{"compound": "FeB2O4", "space_group": "C2/c", "system": "Cu substituting for Fe, 1 in 4", "method": "r2SCAN0", "remark": "not the ground state; doubtful", "calculated largest gap near EF [eV]": 2.466}
{"compound": "AgBaSb", "system": "(100) film, about 7 Å thick (on the ordered crystal's own axes), with Li for the outermost Ag", "method": "DFT-HSE06", "electron work function [eV]": 3.25}
{"compound": "SnPd2Te3Se3", "space_group": "Cm, no. 8", "system": "neutral Pd-on-Se antisite defect (next to 3 Pd), 27-atom cell", "method": "DFT-PBEsol", "remark": "doubtful", "density of electronic states g(E) within roughly 0.4 eV on either side of the Fermi level [states/eV per atom]": 0.445}
{"compound": "β-RbCO2", "system": "(010) slab, 22.6 Å film", "method": "r2SCAN+D3(BJ)", "surface energy γ [J/m²]": 1.60}
{"compound": "TiRu3RhAl3", "space_group": "P4mm", "system": "Hf substituting for Ti, 1 in 4", "method": "DFT-r2SCAN", "density of electronic states g(E) within roughly 0.4 eV on either side of the Fermi level [states/eV per atom]": 0.509}
{"compound": "Ag2RhMg3", "space_group": "P-3m1, no. 164", "system": "(10-10) slab, 7.8 Å film", "method": "DFT-r2SCAN", "electron work function [eV]": 3.82}
{"compound": "Li4OBr2", "space_group": "I4/mmm, no. 139", "system": "Li-site Pt (10-fold site), 1 in 36", "method": "r2SCAN+D3(BJ)", "net spin magnetization integrated over the cell [Bohr magnetons]": 1, "maximum local spin moment [Bohr magnetons]": 0.517}
{"compound": "YAsTe", "space_group": "P4/nmm, no. 129", "system": "neutral Y-on-Te antisite defect, 48-atom cell", "method": "DFT-PBEsol", "remark": "doubtful: the cells may differ in a second way, such as a distortion that only some of them made, so their differences needn't come from the stated change", "density of electronic states g(E) within roughly 0.4 eV on either side of the Fermi level [states/eV per atom]": 0.260}
{"compound": "InGa6As7", "space_group": "R3", "system": "Bi substituting for As (site 2 of 3), 1 in 14", "method": "DFT-HSE06", "remark": "doubtful: it includes the strain energy of another functional's geometry", "energy of substitution [eV]": 1.26}
{"compound": "Ag2Zn2Sn", "space_group": "P4/mbm", "method": "DFT-HSE06", "density of electronic states g(E) within roughly 0.2 eV on either side of the Fermi level [states/eV per atom]": 0.304}
{"compound": "LuLaNa6As4", "space_group": "C2/m, no. 12", "method": "PET-OMAD-S (machine-learned potential)", "polycrystalline shear wave velocity [km s⁻¹]": 2.288, "θD from the mean sound velocity [K]": 267.0}
{"compound": "Bi3Na4Rb8As", "space_group": "Imm2, no. 44", "method": "DFT (LDA)", "calculated E_gap [eV]": 0.00}
{"compound": "TmMg", "space_group": "Pm-3m, no. 221", "method": "DFT-r2SCAN", "net magnetization [Bohr magnetons per atom]": 0.77}
{"compound": "HoSI", "space_group": "Pmmn, no. 59", "system": "sheet, 1 layer", "method": "rVV10+SOC", "electron work function [eV]": 6.18}
{"compound": "MoMn2Al", "space_group": "P4/mmm", "system": "(110) surface, 4.2 Å film", "method": "DFT-r2SCAN", "remark": "doubtful", "electron work function [eV]": 4.65}
{"compound": "In3Zn8La3", "space_group": "C2/m, no. 12", "system": "In-site Pb (8-fold site), 1 in 6", "method": "DFT-r2SCAN", "energy of substitution [eV]": 0.23}
{"compound": "BiAlSr2O6", "space_group": "I4/m, no. 87", "method": "DD-r2SCANH", "calculated HOMO-LUMO energy gap ΔEHL [eV]": 3.177}
{"compound": "GaSF", "space_group": "R3m, no. 160", "system": "sheet, 2 layers", "method": "TASK", "remark": "doubtful", "ionization potential (IP) [eV]": 4.03}
{"compound": "CrWV3", "space_group": "C2/m, no. 12", "system": "(001) slab, 5.8 Å film", "method": "DFT-r2SCAN", "calculated E_gap [eV]": 0.00}
{"compound": "scheelite-type ReNaO4", "method": "SevenNet-l3i5 (machine-learned potential)", "atomic volume [Å3/atom]": 14.9}
{"compound": "Mo3TiGe8", "space_group": "Pm, no. 6", "method": "DFT-PBEsol", "atomic volume [Å3/atom]": 15.7}
{"compound": "Ga6As5Sb", "space_group": "P3m1, no. 156", "method": "DFT-r2SCAN", "a [angstrom]": 4.050, "unit-cell parameter c [angstrom]": 20.06}
{"compound": "Hf2CSe", "space_group": "R3m, no. 160", "system": "(11-20) slab, 10.1 Å film", "method": "PET-OMAD-S (machine-learned potential)", "surface energy γ [J/m²]": 2.13}
{"compound": "Na2Te2AsPO10", "space_group": "P1, no. 1", "method": "MACE-MPA-0 (machine-learned potential)", "formation energy per atom [eV per atom]": -1.74}
{"compound": "Al2BaS4", "space_group": "I422, no. 97", "system": "(100) slab, 15.3 Å film", "method": "DFT-HSE06", "ionization potential (IP) [eV]": 6.90}
{"compound": "Zr2BN", "space_group": "Cmcm", "system": "(001) surface, 8.0 Å film", "method": "r2SCAN+SOC", "density of electronic states g(E) within roughly 0.2 eV on either side of the Fermi level [states/eV per atom]": 0.554}
{"compound": "chalcopyrite AgAlSe2", "space_group": "I-42d", "system": "Ta substituting for Al, 1 in 8", "method": "GAM", "net spin magnetization integrated over the cell [Bohr magnetons]": 1.926, "maximum local spin moment [Bohr magnetons]": 1.278}
{"compound": "Al2AgLiS4", "space_group": "I-4, no. 82", "method": "DFT-r2SCAN", "a [angstrom]": 5.652, "unit-cell parameter c [angstrom]": 10.28}
{"compound": "Ba2O", "space_group": "P4/nmm, no. 129", "system": "(100) slab, 10.1 Å film", "method": "r2SCAN+SOC", "electron work function [eV]": 2.13}
{"compound": "BaSi2TeO8", "space_group": "C2/m", "system": "Al substituting for Si, 1 in 6", "method": "PBEsol+D3(BJ)", "net spin magnetization integrated over the cell [Bohr magnetons]": 1}
{"compound": "CuNiY", "space_group": "Pmma, no. 51", "system": "neutral vacant Y site, 24-atom cell", "method": "DFT-HSE06", "density of electronic states g(E) within roughly 0.4 eV on either side of the Fermi level [states/eV per atom]": 0.417}
{"compound": "ordered In0.8Ga0.2P0.4As0.6", "space_group": "C2, no. 5", "system": "(100) slab, 14.0 Å film", "method": "HISS", "ionization potential (IP) [eV]": 5.00}